Calculated properties

PBE+D3(BJ) gives SbAsS2I2 (Pmc2_1) ((4,4) superlattice) an electron band mass of 0.31 mₑ. DFT (LDA) predicts that Pb3CdTe2Se2 (P21/m) (2 + 2 superlattice) (remark: doubtful: the gap is so narrow that the bands may be inverted) has an electron band mass of 0.14 mₑ. DFT (r2SCAN) gives ordered Sc0.5Al0.5BN2 (P3m1) ((1,1) superlattice) an electron band mass of 1.24 mₑ. GLLB-SC gives 2H-tungsten(IV) selenide (P6_3/mmc) an electron band mass of 0.46 mₑ. rVV10 gives ordered Sn0.5Ge0.5Se0.5Te0.5 (Pm) an electron band mass of 0.21 mₑ. GLLB-SC gives PbTiO3 (Amm2) an electron band mass of 1.01 mₑ. DFT (LDA) gives ordered AlAs0.5P0.5 (P3m1) ((1,1) superlattice) (remark: doubtful) an electron band mass of 0.32 mₑ. DFT-PBE gives AlInGaP2As (Pmm2) ((1,1) superlattice) an electron band mass of 0.09 mₑ.